We ran MACE-MPA-0 (machine-learned potential) on Ti2Ni3 (C2/m) and found that its V/N is 13 Å^3/atom.

When K₂Li₄PSb (Pmm2, #25) is calculated with r2SCAN, the V/N is 25 Å^3/atom.